{"compound": "Cd3Pb5Sn2Se4Te6", "space_group": "C2", "method": "PET-OMAD-S (machine-learned potential)", "remark": "doubtful: the cell and its end members may not have kept one structure", "mixing energy relative to Pb4SnSe2Te3 and Cd4SnSe2Te3 in the Imm2 structure [meV atom⁻¹]": 12.98}